Task: estimate the r²SCAN result for O-site N with added H close to the a-HfO<sub>2</sub>/a-In<sub>2</sub>O<sub>3</sub> interface (within non-crystalline In<sub>2</sub>O<sub>3</sub>, 5.5 Å from interface no. 1) (remark: one site in one model; a metastable level in HSE06; the glass itself may hold the carrier; the passivant doesn't stay bonded at the defect; includes a wider rearrangement of the stack; the same calculation in HSE06 missed its lab check).
Answer: +2/+1 trap level above the valence band edge of amorphous In<sub>2</sub>O<sub>3</sub> 0.51 eV